DFT results

When a bilayer of α-In2Se3-type In2Te3 (fourfold side down) with its upper layer shifted 7/12 of the cell's long diagonal from AbBcA AbBcA stacking (sites lettered from the bottom, anions in capitals, AbBcA BcCaB is at 1/3) is calculated with r2SCAN+rVV10 (remark: not checked against measurements; rough, as the gap is nearly or fully closed; a layer's own planes slip at some shifts, so it may keep its form only by symmetry), the total energy minus that of the AbBcA BcCaB stacking is 18.76 meV per unit cell, the van der Waals gap (distance between facing atomic planes) is 3.414 Å and the electrostatic potential difference (vacuum above minus vacuum below) is -1842.2 mV.